Computed values

DFT-r2SCAN gives F on O's site next to Si on Hf's site in HfSiO4 (space group I41/amd) (charge -1) (remark: such values missed their lab check; the frozen core may make Si's shifts 10 to 20% too large) an initial-state Si 2p binding-energy shift from the perfect crystal (one atom 1.3 Å from the defect's centre) of -1.66 eV, an initial-state Si 2p binding-energy shift from the perfect crystal (one atom 2.9 Å from the defect's centre) of 0.32 eV, an initial-state Si 2p binding-energy shift from the perfect crystal (one atom 3.0 Å from the defect's centre) of -0.80 eV and an initial-state Si 2p binding-energy shift from the perfect crystal (one atom 4.0 Å from the defect's centre) of -0.79 eV.
DFT-r2SCAN gives substitutional Pd on the Si site (Pd_Si) in zincblende Si₀.₅Ge₀.₅ (+2 charge state in the ordered alloy) (remark: such values missed their lab check; one k-point can split like atoms by about 0.3 eV; the frozen core may make Si's shifts 10 to 20% too large) an initial-state Si 2p binding-energy shift from the perfect crystal (mean over 11 atoms 3.9 Å from the defect's centre) of 0.44 eV and an initial-state Si 2p binding-energy shift from the perfect crystal (one atom 4.0 Å from the defect's centre) of 0.45 eV.